transition-state theory on r²SCAN+rVV10 gives the reaction [C6H5N]H* + MoO2(acac)2 → [C6H5N]MoO(OH)(acac)2* (MoO2(acac)2 = bis(acetylacetonato)dioxomolybdenum) at a full inhibitor layer of aniline (bound by aniline → C6H6N* + ½ H2; 4.5 per nm²) on bare TiN(100) surface (in-plane cell area 1.78 nm², pressure of the gas 10 Pa) (remark: not checked against measurements; from a constrained structure, not a true saddle; its electronic state is in doubt; the final products' energy is unknown; with estimated vibrations) a log10 of the net rate per site in s⁻¹, ignoring competing reactions (150 °C) of -52.5, a log10 of the net rate per site in s⁻¹, ignoring competing reactions (250 °C) of -43.6 and a log10 of the net rate per site in s⁻¹, ignoring competing reactions (350 °C) of -37.5.

transition-state theory on rev-vdW-DF2//r²SCAN+rVV10 gives the reaction O-H* + HfCp(NMe2)3 → O-Hf(C5H5)(NMe2)2* + HNMe2 (HfCp(NMe2)3 = (cyclopentadienyl)tris(dimethylamido)hafnium) at a full inhibitor layer of trimethoxy(phenyl)silane (bound by SiPh(OMe)3 + H* → SiC8H11O2* + CH4O; 2.5 per nm²), less one molecule per cell, on amorphous HfO2 with 6.7×10¹⁴ OH/cm² (in-plane cell area 1.19 nm², pressure of the gas 10 Pa) (remark: not checked against measurements; a surface atom is drawn up, over an unknown barrier; an unconfirmed saddle; one patch of a glass that a learned potential made; the reference layer relaxed to a lower form; the top may be a constrained point on the way into the layer; with estimated vibrations) a log10 of the net rate per site in s⁻¹, ignoring competing reactions (150 °C) of -11.0, a log10 of the net rate per site in s⁻¹, ignoring competing reactions (250 °C) of -9.8 and a log10 of the net rate per site in s⁻¹, ignoring competing reactions (350 °C) of -8.9.